Y$_3$FeC$_3$ (space group Cmcm, orthorhombic) / r²SCAN / V/N: 15.9 Å^3/atom
YAg$_2$SbSe$_4$ (space group P2/m, monoclinic) / r2SCAN shifted to the HSE06 gap / 589 nm refractive index along an indicatrix axis inclined at 34° to a: 4.35 / refractive index at 13° from [001] at a wavelength of 589 nm: 5.36 / refractive index n$_b$ at 589 nm: 5.60